Within PBEsol ΔSCF on HSE06 geometries, an O atom (bonded to 2 Si at 1.63 to 1.65 Å with an angle of 150°; 1.7 Å from the defect's centre; 0.1 Å into the amorphous SiO2 from the Si/SiO2 interface at the channel's lower face) at a Si dangling bond (backed by two Si and one O) (charge 0; spin moment 1 μB; 0.5 Å into the Si from the Si/SiO2 interface at the channel's lower face) in a stack of Al₂O₃/SiO₂/(001) Si heterostructure (remark: atoms' shifts narrowly missed their lab check; one small model of the interface; the mean of any spin-split line) is found to have an O 1s core-electron binding energy (CEBE) minus its mean inside the amorphous SiO₂ on the channel's top face without the defect of -1.37 eV.
Within PBEsol ΔSCF on r2SCAN geometries, substitutional C on the S site next to substitutional C on the S site in tungstenite (WS₂) in #194 (2H polytype, at the measured lattice, charge -2, atom: W with 2 C at 2.03 Å and 4 S at 2.39 Å, 2.0 Å from the defect) (remark: such values missed their lab check, which had only other elements) is found to have a W 4f core-level shift relative to the perfect crystal of -1.32 eV.
a free pair of neutral magnesium and barium atoms (lowest state found, E_int/V_nn, with V_nn the nuclear repulsion energy) was studied in scalar-relativistic r2SCAN (remark: not checked against measurements), where its Coulomb screening factor for atoms 1.1 Å apart equals 0.0101, its Coulomb screening factor for atoms 1.2 Å apart equals 0.00806, its Coulomb screening factor for atoms 1.3 Å apart equals 0.00640, its Coulomb screening factor for atoms 1.4 Å apart equals 0.00500, its Coulomb screening factor for atoms 1.5 Å apart equals 0.00388 and its Coulomb screening factor for atoms 1.6 Å apart equals 0.00299.
PF₃⁻ formation from Pt(CO)₂(PF₃) by gas-phase DEA with loss of neutral Pt(CO)₂ was studied in PBE0-D3(BJ)//ωB97X-D3(BJ) (remark: not checked against measurements), where its 0 K thermochemical threshold energy equals 1.33 eV.
the fourth transition state in the aqueous oxidation of the Si-H bond of SiHF2-H by HO2⁻ (3 further explicit waters, etchant at 1 mol/L, multistep oxidation; at this point: 4 H transfers) was studied in ωB97M-V/SMD//B3LYP-D4, where its Si–H(leaving group) Wiberg bond index equals 0.85, its IAO charge on the central Si atom equals 1.46 e and its q_IAO(leaving H) equals -0.22 e.
the gas-phase dissociative electron attachment e⁻ + SiH3Ph → SiH2Ph⁻ + H was studied in B2GP-PLYP-D3(BJ)//ωB97X-D3(BJ) (remark: not checked against measurements), where its 0 K thermochemical threshold energy equals 2.37 eV.
Within DFT (PBEsol), vacancy-mediated Ag diffusion on the Mo sublattice in cubic Mo in #229 (path: the lowest for long-range travel) (remark: this method missed its lab check) is found to have a lowest principal value of the migration dipole tensor, P_saddle − ⟨P_ground⟩ with the ground state averaged over its orientations (positive when it dilates the lattice) of -3.4 eV, an intermediate principal value of the saddle-point elastic dipole tensor relative to the orientation-averaged ground state (positive = expansive) of 0.5 eV and a highest principal value of the activation elastic dipole tensor (saddle point minus orientation-averaged ground state, positive for expansion) of 4.1 eV.
the Σ3 (11-1)//(-1-15) asymmetric tilt boundary about [1-10] in body-centered cubic tantalum was studied in r2SCAN meta-GGA (remark: this method missed its lab check), where its γ_GB equals 0.59 J m⁻² and its excess volume divided by interface area, δV equals 0.05 Å.